Calculated properties

When the (101) surface plane of Sc5RhPd4 (P4/mmm, tetragonal) (12.8 Å film) is calculated with HISS (remark: doubtful: the k-mesh, or the interpolation on it, may be too coarse), the density of electronic states g(E) within roughly 0.2 eV on either side of the Fermi level is 0.385 states/eV per atom. When the (101) surface plane of Pt2Ag3 (I4/mmm, tetragonal) (8.3 Å film) is calculated with HISS, the density of electronic states g(E) within roughly 0.2 eV on either side of the Fermi level is 0.262 states/eV per atom. When the (100) surface plane of CaNi2Cu4 (I4/mmm, tetragonal) (9.3 Å film) is calculated with hybrid DFT (HSE06), the density of electronic states g(E) within roughly 0.2 eV on either side of the Fermi level is 0.317 states/eV per atom. When the (110) surface plane of Ni2AuCu (P4mm, tetragonal) (7.7 Å film) is calculated with optB86b-vdW, the density of electronic states g(E) within roughly 0.2 eV on either side of the Fermi level is 1.217 states/eV per atom, the spin polarisation in the vicinity of the Fermi level is -63.62 % and the highest spin magnetic moment among all atomic sites is 0.567 μB. We ran DFT-LDA on WAl (Fd-3m, cubic) and found that its density of electronic states g(E) within roughly 0.2 eV on either side of the Fermi level is 0.255 states/eV per atom and its Fermi-surface average of vF is 4.203 10⁵ m/s. When the (110) surface plane of Ni4CuAl5 (P4/mmm, tetragonal) (8.2 Å film) is calculated with BEEF-vdW (remark: doubtful), the density of electronic states g(E) within roughly 0.2 eV on either side of the Fermi level is 0.447 states/eV per atom. When the (10-10) surface plane of PdPtSb2 (P-3m1, trigonal) (10.7 Å film) is calculated with rev-vdW-DF2 (remark: doubtful), the density of electronic states g(E) within roughly 0.2 eV on either side of the Fermi level is 0.522 states/eV per atom. We ran hybrid DFT (HSE06) on the (11-20) surface plane of Ta2WMoP4 (P-6m2, hexagonal) (8.1 Å film) and found that its density of electronic states g(E) within roughly 0.2 eV on either side of the Fermi level is 0.601 states/eV per atom.